First-principles data

| Crystal | Symmetry | Case | Theory | Remark | Result | expt. |
|---|---|---|---|---|---|---|
| CsGe4Nb16Te16 | P4/m | - | r²SCAN+rVV10 | - | bulk modulus 27 GPa | - |
| RhSiTe | P-3m1 | - | r²SCAN+rVV10 | - | magnetic moment 0.0 μB per atom | - |
| BiCr8TiSn7As7O48 | C2, #5 | - | r²SCAN+U | - | mean atomic volume 10 Å³/atom | - |
| Ni6Mo2Sb2O17 | R32, #155 | (0001) surface plane | r²SCAN+U+rVV10 | - | ionisation potential from a semi-local functional 8.83 eV; semilocal electron affinity χ = E_vac − EC 5.85 eV | - |
| VW4Ge3 | I4/mcm, #140 | - | r2SCAN | - | mean atomic volume 15 Å³/atom | - |
| WGa | P4/nmm | - | r2SCAN | - | G-modulus 97 GPa; elastic modulus (E) 247 GPa | - |
| TlBaSnTaO6 | F-43m, #216 | (100) surface plane | r2SCAN | may be polar | surface energy σ 1.1 J/m² | - |
| corundum-type Ti2O3 | - | - | r2SCAN | - | G-modulus 97 GPa; elastic modulus (E) 255 GPa | shear modulus = 94.51 GPa (α-Al2O3 type, 296 K, Hill average of single-crystal constants, ultrasonic pulse) |
| cubic SrZrO3 | - | - | HSE06 | - | theoretical minimum vertical gap between the valence and conduction bands 5.27 eV | - |
| PbCdZn4BeIn8Se20 | I-4 | - | HSE06 | - | theoretical bandgap energy 1.1 eV | - |
| Ga3BN4 | Cm, #8 | (010) surface plane | r2SCAN | - | E_vac − E_VBM 5.6 eV | - |